Computed values

trigonal Y3PSe2 (P-3m1, #164) / PBEsol (remark: without LO-TO splitting) / ω_max(Γ): 311 cm^-1
orthorhombic Ga3P2As (Imm2, #44) / PBEsol (remark: without LO-TO splitting) / ω_max(Γ): 369 cm^-1
Ta2W2CN3 (P3m1) / PBEsol (remark: without LO-TO splitting) / ω_max(Γ): 714 cm^-1
rhombohedral In2Al2PAs3 (R3m, #160) / PBEsol (remark: without LO-TO splitting) / ω_max(Γ): 364 cm^-1
rhombohedral SrPtH2 (R-3m, #166) / PBEsol (remark: without LO-TO splitting) / ω_max(Γ): 2058 cm^-1
tetragonal KNa2VO4 (I-42m, #121) / r2SCAN (remark: without LO-TO splitting) / ω_max(Γ): 832 cm^-1
C16 RhZr2 / PBEsol (remark: without LO-TO splitting) / ω_max(Γ): 207 cm^-1
tetragonal BaCd2Sb (P4mm, #99) / HSE06 (remark: without LO-TO splitting) / ω_max(Γ): 124 cm^-1
cubic BaLa3Pd (Pm-3m, #221) / PET-OMat-S (machine-learned potential) (remark: without LO-TO splitting) / ω_max(Γ): 130 cm^-1
monoclinic ZrMo2O8 (C2/m, #12) / rVV10 (remark: without LO-TO splitting) / ω_max(Γ): 955 cm^-1
tetragonal Ba2Sr2P2O (I4/mmm, #139), (001) plane strained biaxially by +2% / PBEsol (remark: without LO-TO splitting) / ω_max(Γ): 303 cm^-1
Tl2CdPbBr6 (R3) / SevenNet-l3i5 (machine-learned potential) (remark: without LO-TO splitting) / ω_max(Γ): 145 cm^-1
delta-Pd2Al3 / PET-OMAD-S (machine-learned potential) (remark: without LO-TO splitting) / ω_max(Γ): 337 cm^-1
CsSrBiBr6 (P312), -0.8% biaxial strain in the (11-20) plane / r2SCAN (remark: without LO-TO splitting) / ω_max(Γ): 159 cm^-1
rhombohedral Ti2CoAl3 (R-3m, #166) / HSE06 (remark: without LO-TO splitting) / ω_max(Γ): 545 cm^-1
monoclinic AlB5Sb5As (Pm, #6) / r2SCAN (remark: without LO-TO splitting) / ω_max(Γ): 612 cm^-1
IrPtAl2 (Fm-3m) / HISS (remark: without LO-TO splitting) / ω_max(Γ): 328 cm^-1
tetragonal Ta2W2Nb (I4mm, #107) / PBEsol (remark: without LO-TO splitting) / ω_max(Γ): 228 cm^-1
orthorhombic BrCl (Cmcm, #63) / HSE06+D3 (remark: without LO-TO splitting) / ω_max(Γ): 298 cm^-1
tetragonal MgHg3Se4 (I-42m, #121) / PET-MAD-S 1.6+D3(BJ) (machine-learned potential) (remark: without LO-TO splitting) / ω_max(Γ): 283 cm^-1
orthorhombic Rb2NbCl3F (Immm, #71) / r2SCAN (remark: without LO-TO splitting) / ω_max(Γ): 413 cm^-1
tetragonal BeAg2SiTe4 (I-42m, #121) / PET-OMAD-S (machine-learned potential) (remark: without LO-TO splitting) / ω_max(Γ): 450 cm^-1
hexagonal Pd2Ge, -3% (0001) biaxial strain, out-of-plane dimension fixed / PBEsol (remark: without LO-TO splitting) / ω_max(Γ): 286 cm^-1
trigonal LaAu2ZnGa2 (P-3m1, #164) / SevenNet-0 (machine-learned potential) (remark: without LO-TO splitting) / ω_max(Γ): 169 cm^-1